Computed values

We ran LDA on ordered Cd0.5Zn0.5GeAs2 (I-4) (remark: doubtful: it includes the strain energy of another functional's geometry) and found that its E_form is -0.1 eV atom⁻¹.

When K2O6RuTa (Fm-3m) is calculated with PBEsol (remark: not the ground state; doubtful), the E_form is -2.0 eV atom⁻¹.

We ran SCAN on AlLa3Zn2 (P4/mmm) (remark: doubtful: it includes the strain energy of another functional's geometry) and found that its E_form is -0.4 eV atom⁻¹.

When InAl3P2Sb2 (R3m) is calculated with PBEsol+D3(BJ)+SOC, the E_form is -0.2 eV atom⁻¹.